According to HSE06, orthorhombic (pentafluorophenyl)silver(I) (AgC$_{6}$F$_{5}$) in Cmcm, #63 has a high-frequency dielectric constant ε$_{∞}$ of 2.89, a n of 1.70, a birefringence δ of 0.304, a reflectance in the transparent region below the gap of 0.067 and an electronic polarizability volume of 13.9 Å³ per formula unit.
At the r2SCAN level, Zn5In2S8 in I-4m2 shows a high-frequency dielectric constant ε$_{∞}$ of 5.56, a lattice contribution to the static dielectric constant of 3.79, a n of 2.36, a birefringence δ of 0.005, a reflectance in the transparent region below the gap of 0.164 and an electronic polarizability volume of 46.7 Å³ per formula unit.